## K3SmEr2O6 (space group C2/m)
r2SCAN results
electron mass (at 5° from [101]): 0.67 m_e
electron mass (along b): 0.70 m_e
electron mass (at 10° from [10−1]): 0.72 m_e

## BiCrF6 (space group R-3, rhombohedral)
r2SCAN+U results
electron mass (in the ab plane): 1.2 m_e
electron mass (along c): 1.2 m_e

## Na4EuGe2Te6 (space group C2, monoclinic)
r2SCAN+rVV10 results
electron mass (normal to the bc plane): 0.53 m_e
electron mass (along b): 0.54 m_e
electron mass (along c): 0.97 m_e

## BaSm2Sc2O7 (space group P4_2/mnm, tetragonal)
r2SCAN results
electron mass (in the ab plane): 0.56 m_e
electron mass (along c): 20 m_e

## C9H10N4O (space group P-1, triclinic)
r2SCAN+rVV10 results
electron mass (at 19° from a): 3.1 m_e
electron mass (at 20° from [110]): 4.1 m_e
electron mass (at 16° from the normal to the ab plane): 7.1 m_e

## CsMoSbO6 (space group Ima2)
r2SCAN results
electron mass (along c): 3.0 m_e
electron mass (along b): 5.8 m_e
electron mass (along a): 9.0 m_e

## HgAl4O7 (space group C2/c, monoclinic)
r2SCAN results
electron mass (at 18° from the normal to the ab plane): 0.45 m_e
electron mass (along b): 0.50 m_e
electron mass (at 18° from a): 0.56 m_e

## CoMn5O12 (space group C2/m, monoclinic)
r2SCAN+U+rVV10 results
electron mass (at 16° from a): 1.9 m_e
electron mass (along b): 2.3 m_e
electron mass (at 16° from the normal to the ab plane): 4.6 m_e

## CsNH2SO3 (caesium sulfamate) (space group Pnma, orthorhombic)
r2SCAN results
electron mass (along c): 0.49 m_e
electron mass (along b): 0.51 m_e
electron mass (along a): 0.59 m_e

## MgS2O6·6H2O (space group P-1, triclinic)
r2SCAN+rVV10 results
electron mass (at 2° from a): 0.87 m_e
electron mass (at 3° from the normal to the ac plane): 0.96 m_e
electron mass (at 5° from c): 1.7 m_e

## C32H36Al2Cl2CrN2S2 (space group P-1, triclinic)
r2SCAN+rVV10 results
electron mass (at 13° from [01−1]): 21 m_e
electron mass (at 13° from [011]): 41 m_e

## ordered Cs0.5Na0.5FeI4 (space group P-3, trigonal)
r2SCAN+U+rVV10 results
electron mass (in the ab plane): 9.8 m_e
electron mass (along c): 38 m_e

## BaGa2GeSe6 (BGGSe) (space group P1, triclinic)
r2SCAN+rVV10 results
electron mass (at 17° from the normal to the ab plane): 0.47 m_e
electron mass (at 20° from [110]): 1.2 m_e
electron mass (at 13° from [1−10]): 3.3 m_e

## SrIBr2 (space group C2/m, monoclinic)
r2SCAN+rVV10 results
electron mass (at 28° from the normal to the ab plane): 5.9 m_e
electron mass (along b): 7.5 m_e
electron mass (at 9° from [10−1]): 17 m_e

## TlAl3(BO3)4 (space group R32)
r2SCAN results
electron mass (in the ab plane): 0.52 m_e
electron mass (along c): 0.64 m_e

## C14H10Br2CuN4 (space group P2_1/c, monoclinic)
r2SCAN+rVV10 results
electron mass (at 11° from [101]): 27 m_e
electron mass (along b): 34 m_e

## Sr2NBr (strontium nitride bromide) (space group R-3m, rhombohedral)
r2SCAN results
electron mass (in the ab plane): 0.54 m_e
electron mass (along c): 0.58 m_e

## Rb2TiSi6O15 (space group Cc, monoclinic)
r2SCAN results
electron mass (at 6° from [101]): 32 m_e

## U(C2O4)2·2H2O (space group C2/c, monoclinic)
r2SCAN+rVV10 results
electron mass (along c): 4.7 m_e
electron mass (along b): 6.5 m_e

## C10H14O2 (space group Cc)
r2SCAN+rVV10 results
electron mass (along c): 4.6 m_e

## C3H6Cl4N3O2P3 (space group Cmc2_1, orthorhombic)
r2SCAN+rVV10 results
electron mass (along c): 1.4 m_e
electron mass (along a): 1.4 m_e

## Na3Mn(CO3)(PO4) (sodium manganese carbonophosphate) (space group P2_1/m, monoclinic)
r2SCAN+U results
electron mass (at 23° from a): 0.56 m_e
electron mass (along b): 0.57 m_e
electron mass (at 7° from [101]): 0.61 m_e

## C14H14BrFO (space group P1, triclinic)
r2SCAN+rVV10 results
electron mass (at 19° from the normal to the ac plane): 3.9 m_e
electron mass (at 18° from c): 10 m_e
electron mass (at 17° from the normal to the bc plane): 42 m_e

## NaMgF3 (sodium magnesium trifluoride) (space group Pnma, orthorhombic)
r2SCAN results
electron mass (along c): 0.55 m_e
electron mass (along a): 0.55 m_e
electron mass (along b): 0.56 m_e

## SnGeMoO6 (space group P4_2nm, tetragonal)
r2SCAN results
electron mass (in the ab plane): 9.9 m_e
electron mass (along c): 6.3 m_e

## Li2AgTcF8 (space group Cmmm, orthorhombic)
r2SCAN results
electron mass (along c): 2.1 m_e
electron mass (along b): 14 m_e

## RbNiThS3 (space group Cmcm, orthorhombic)
r2SCAN+rVV10 results
electron mass (along c): 5.1 m_e
electron mass (along b): 9.4 m_e

## Na3ZnIn3Cl8 (space group R-3m, rhombohedral)
r2SCAN+rVV10 results
electron mass (in the ab plane): 0.58 m_e
electron mass (along c): 0.83 m_e

## LiP (lithium monophosphide) (space group P2_12_12_1, orthorhombic)
r2SCAN results
electron mass (along a): 0.51 m_e
electron mass (along b): 0.72 m_e
electron mass (along c): 1.2 m_e

## FrKSnO3 (space group C2/c, monoclinic)
r2SCAN results
electron mass (at 2° from c): 0.33 m_e
electron mass (along b): 0.38 m_e
electron mass (at 2° from the normal to the bc plane): 0.45 m_e

## Ra2US4 (space group Pbam)
r2SCAN+rVV10 results
electron mass (along c): 2.0 m_e
electron mass (along a): 4.2 m_e
electron mass (along b): 7.9 m_e

## ordered Rb1.5K0.5CuP (space group Pm, monoclinic)
r2SCAN+rVV10 results
electron mass (along b): 0.27 m_e
electron mass (at 6° from a): 0.62 m_e
electron mass (at 6° from the normal to the ab plane): 0.71 m_e